Calculated properties

| compound | space group | system | method | remark | result |
|---|---|---|---|---|---|
| SrPdCd₂ | Cmcm, #63 | after r2SCAN structural relaxation, unit cell with a < c < b | HSE06 | - | areal ballistic conductance for transport normal to the (111) plane 0.526 ×10¹⁵ S/m² |
| Lu₆Ni₂Ga | Immm, #71 | structure optimized with r2SCAN, axes chosen so that c > b > a | PBEsol | - | areal ballistic conductance for transport normal to the (001) plane 0.204 ×10¹⁵ S/m²; areal ballistic conductance for transport normal to the (100) plane 0.288 ×10¹⁵ S/m²; areal ballistic conductance for transport normal to the (010) plane 0.225 ×10¹⁵ S/m²; areal ballistic conductance for transport normal to the (110) plane 0.265 ×10¹⁵ S/m²; areal ballistic conductance for transport normal to the (101) plane 0.263 ×10¹⁵ S/m²; areal ballistic conductance for transport normal to the (011) plane 0.216 ×10¹⁵ S/m² |
| Pt₃Ge | I4/mcm, #140 | structure optimized with r2SCAN | r2SCAN+SOC | the lattice has imaginary phonons at 295 K in one or more functionals | areal ballistic conductance for transport normal to the (001) plane 0.0990 ×10¹⁵ S/m²; areal ballistic conductance for transport normal to the (100) plane 0.0909 ×10¹⁵ S/m²; areal ballistic conductance for transport normal to the (110) plane 0.0838 ×10¹⁵ S/m²; areal ballistic conductance for transport normal to the (101) plane 0.0925 ×10¹⁵ S/m²; areal ballistic conductance for transport normal to the (111) plane 0.0895 ×10¹⁵ S/m² |
| LuPdGa | Pnma | r2SCAN structure, axes b < a < c | LAK | - | areal ballistic conductance for transport normal to the (001) plane 0.389 ×10¹⁵ S/m²; areal ballistic conductance for transport normal to the (100) plane 0.590 ×10¹⁵ S/m²; areal ballistic conductance for transport normal to the (010) plane 0.562 ×10¹⁵ S/m²; areal ballistic conductance for transport normal to the (110) plane 0.606 ×10¹⁵ S/m²; areal ballistic conductance for transport normal to the (101) plane 0.543 ×10¹⁵ S/m²; areal ballistic conductance for transport normal to the (011) plane 0.528 ×10¹⁵ S/m² |
| YAlGe | Cmcm, #63 | after r2SCAN structural relaxation, unit cell with a < c < b | r²SCAN | - | areal ballistic conductance for transport normal to the (111) plane 0.400 ×10¹⁵ S/m² |
| Pt2Al | Pmma | r2SCAN structure, axes b < c < a | r2SCAN+SOC | - | areal ballistic conductance for transport normal to the (001) plane 0.103 ×10¹⁵ S/m²; areal ballistic conductance for transport normal to the (100) plane 0.120 ×10¹⁵ S/m²; areal ballistic conductance for transport normal to the (010) plane 0.139 ×10¹⁵ S/m²; areal ballistic conductance for transport normal to the (110) plane 0.140 ×10¹⁵ S/m²; areal ballistic conductance for transport normal to the (101) plane 0.109 ×10¹⁵ S/m²; areal ballistic conductance for transport normal to the (011) plane 0.133 ×10¹⁵ S/m² |
| LaNiGa2 | Cmmm | r2SCAN structure, axes a < c < b | HSE06 | - | areal ballistic conductance for transport normal to the (001) plane 0.691 ×10¹⁵ S/m²; areal ballistic conductance for transport normal to the (100) plane 0.625 ×10¹⁵ S/m²; areal ballistic conductance for transport normal to the (010) plane 0.235 ×10¹⁵ S/m²; areal ballistic conductance for transport normal to the (110) plane 0.612 ×10¹⁵ S/m²; areal ballistic conductance for transport normal to the (101) plane 0.682 ×10¹⁵ S/m²; areal ballistic conductance for transport normal to the (011) plane 0.676 ×10¹⁵ S/m² |
| CoSn-type NiIn | - | - | TASK | not checked against measurements | areal ballistic conductance for transport normal to the (0001) plane 0.918 ×10¹⁵ S/m²; areal ballistic conductance for transport normal to the (101̄0) plane 0.333 ×10¹⁵ S/m²; areal ballistic conductance for transport normal to the (112̄0) plane 0.337 ×10¹⁵ S/m²; areal ballistic conductance for transport normal to the (101̄1) plane 0.714 ×10¹⁵ S/m²; mean ballistic G/A, averaged over all planes 0.570 ×10¹⁵ S/m² |
| Hf2GaSb3 | P-4m2 | r2SCAN structure | HSE06 | - | areal ballistic conductance for transport normal to the (001) plane 0.165 ×10¹⁵ S/m²; areal ballistic conductance for transport normal to the (100) plane 0.456 ×10¹⁵ S/m²; areal ballistic conductance for transport normal to the (110) plane 0.404 ×10¹⁵ S/m²; areal ballistic conductance for transport normal to the (101) plane 0.420 ×10¹⁵ S/m²; areal ballistic conductance for transport normal to the (111) plane 0.391 ×10¹⁵ S/m² |
| hexagonal CuSe | - | structure optimized with r2SCAN | HSE06 | - | areal ballistic conductance for transport normal to the (0001) plane 0.140 ×10¹⁵ S/m²; areal ballistic conductance for transport normal to the (101̄0) plane 0.370 ×10¹⁵ S/m²; areal ballistic conductance for transport normal to the (112̄0) plane 0.375 ×10¹⁵ S/m²; areal ballistic conductance for transport normal to the (101̄1) plane 0.364 ×10¹⁵ S/m² |
| LaMgRh | Pnma, #62 | r2SCAN-relaxed structure, b < a < c | r2SCAN+SOC | - | areal ballistic conductance for transport normal to the (111) plane 0.312 ×10¹⁵ S/m² |
| CaAu2Ge2 | I4/mmm | r2SCAN structure | r2SCAN+SOC | - | areal ballistic conductance for transport normal to the (001) plane 0.601 ×10¹⁵ S/m²; areal ballistic conductance for transport normal to the (100) plane 0.467 ×10¹⁵ S/m²; areal ballistic conductance for transport normal to the (110) plane 0.454 ×10¹⁵ S/m²; areal ballistic conductance for transport normal to the (101) plane 0.489 ×10¹⁵ S/m²; areal ballistic conductance for transport normal to the (111) plane 0.470 ×10¹⁵ S/m² |